Computed values

SrCa2Te3 in Immm, (010) surface, 9.6 Å film
functional: r2SCAN meta-GGA
E_surf: 0.34 J m-2

cesium hexafluoroplatinate(IV) (Cs2PtF6) in P-3m1, (10-10) slab, d_slab = 10.7 Å
functional: DFT (PBEsol)
IP: 5.33 eV